Computed values

Compound	System	Theory	Volume per cation site (at the transition state) [Å³]	Computed band gap (at the transition state) [eV]
polar orthorhombic (Pca21) Hf0.25Zr0.75O2 with Ce on 3.12% of the cation sites	stress-free, one quasi-random Zr24Hf7CeO64 cell, lowest unconstrained path found for polarization reversal in 32 formula units	r2SCAN+rVV10	33.99	2.6